With DFT-HSE06, we obtain for MnSe2 (R-3m) a net spin moment of 1.0 μB per atom. In experiments on MnSe2 (P-3m1), the saturation moment per atom is 1.3 μB (monolayer, film, approximate, MBE-grown on GaSe-seeded GaAs). Calculations on GdPd2Si2 (I4/mmm) (-4.5% uniaxial strain along [001]) with DFT-r2SCAN yield a net spin moment of 1.4 μB per atom. Calculations on Ge₆Ni₆U (P6/mmm, #191) with HSE12 yield a net spin moment of 0.4 μB per atom. Calculations on Cu₂HfMnS₄ (I4̄2m, #121) (+2% biaxial strain in (010), no Poisson relaxation) with LC-ωPBE yield a net spin moment of 0.0 μB per atom. With DFT-r2SCAN, we obtain for C₈Si₆TaV (Pm, #6) ([100] axis strained uniaxially by -1.5%) a net spin moment of 0.1 μB per atom. With DFT-PBEsol, we obtain for CaFeO₆Si₂ (C2/c, #15) (ferromagnetic configuration) a net spin moment of 0.4 μB per atom. Calculations on half-Heusler BiNdNi with DFT-PBEsol yield a net spin moment of 1.0 μB per atom. With DFT-r2SCAN, we obtain for TiScBr6 (R-3) (on the lattice of TiGaBr6) a net spin moment of 0.1 μB per atom. Calculations on Fe₅Sn (P3̄m1, #164) ((0001) plane strained biaxially by -4.5%) with DFT-PBEsol yield a net spin moment of 1.8 μB per atom. With DFT-PBEsol, we obtain for Mn₃Se₆V (R3̄, #148) a net spin moment of 0.9 μB per atom. With HSE12s, we obtain for Co₂ScSn (P4/mmm, #123) (P4/mmm atomic arrangement with 33% mixed pairs) (remark: doubtful) a net spin moment of 0.7 μB per atom. Measurements on Co2ScSn (Fm-3m) find a saturation moment per atom of 0.255 μB (at 4.2 or 5 K). Calculations on Ag₄CoCuW₂ (P4/mmm, #123) (at the lattice parameters of W₂CoPt₄Cu) with DFT-PBEsol yield a net spin moment of 0.6 μB per atom. Calculations on CrPt₇ (I4/mmm, #139) with N12 (remark: doubtful) yield a net spin moment of 0.3 μB per atom. Calculations on CoNi (Pm3̄m, #221) with DFT (LDA) yield a net spin moment of 1.1 μB per atom. When Co0.5Ni0.5 (alloy, fcc, Fm-3m) is measured, the saturation moment per atom is 1.173 μB (298 K). Calculations on Co₃Cu₄Nb₃ (P3m1, #156) with DFT-r2SCAN yield a net spin moment of 0.5 μB per atom. With MS-PBEl, we obtain for CuAu-I-type MnPt ((100) plane strained biaxially by +2%) a net spin moment of 0.0 μB per atom. Calculations on NiTe2O6F2 (P-3) (on the lattice of PtTe2O6F2) with rev-vdW-DF2 yield a net spin moment of 0.2 μB per atom. With AM05, we obtain for CoNi₇ (Fm3̄m, #225) a net spin moment of 0.7 μB per atom. With DFT-PBEsol, we obtain for UFeSn (P-62m) (remark: doubtful) a net spin moment of 0.4 μB per atom. Calculations on Cr₂Hf₃In₃ (Immm, #71) (ferromagnetic configuration) with DFT-HSE06 yield a net spin moment of 0.7 μB per atom. With DFT-PBEsol, we obtain for Fe11Si (Cmmm) (at 6 GPa) a net spin moment of 1.9 μB per atom. Calculations on FeNi₄Pd (C2/m, #12) with DFT-PBEsol yield a net spin moment of 0.9 μB per atom. Calculations on ScVTa2O8 (P2) (+3% biaxial strain in the (001) plane) with DFT-HSE06 yield a net spin moment of 0.2 μB per atom. With DFT-PBEsol, we obtain for CdCsErTe₃ (Cmcm, #63) a net spin moment of 0.5 μB per atom. Calculations on CaCr₂S₄ (P2/m, #10) (↑↑ spin arrangement) with DFT-r2SCAN yield a net spin moment of 0.9 μB per atom. With DFT-HSE06, we obtain for Fe₂Ge₃Mn (Cmmm, #65) a net spin moment of 1.4 μB per atom. Calculations on Co₉CrSc₂ (P4/mmm, #123) with PBEsol+SOC (remark: doubtful) yield a net spin moment of 0.7 μB per atom. With DFT-PBEsol, we obtain for FeRu₅Sn₆ (C2/m, #12) a net spin moment of 0.4 μB per atom. Calculations on MnNi₂Ta (I4/mmm, #139) with BEEF-vdW yield a net spin moment of 0.6 μB per atom. Calculations on Au₃Mn (I4/mmm, #139) with vdW-DF-C09 (remark: not the ground state) yield a net spin moment of 1.1 μB per atom. With DFT-r2SCAN, we obtain for Mn₂Ni₂Pt₃ (Cm, #8) a net spin moment of 1.5 μB per atom. With mBEEF, we obtain for CrMn₂S₆ (C2/m, #12) a net spin moment of 0.9 μB per atom.